- Cs2MoOBr5 (No. 107), +1.5% equibiaxial strain in (001): r²SCAN largest local magnetic moment (spin contribution) 0.477 Bohr magnetons, strain energy Es 0.698 meV atom⁻¹, average in-plane stress (σxx + σyy)/2 (tensile > 0) 0.207 GPa
- LaCuP2 (I-4m2): LDA E_f -0.93 eV/atom
- BaSrNi2Si2 (No. 74): PBEsol longitudinal wave velocity of the polycrystalline aggregate 3.321 km s⁻¹, polycrystalline shear wave velocity 1.986 km s⁻¹, Debye temperature (elastic) 227.0 K
- hexagonal gallium nitride: PBE0 minimum optical phonon frequency ω_min at the Γ point (imaginary modes negative) 145.2 cm⁻¹